Computed values

We ran AM05 on Sr₄Bi₂S (No. 139) and found that its heat of formation is -1.28 eV/atom.
We ran HSE on Bi3SbSi6S18 (P3) and found that its heat of formation is -0.46 eV/atom.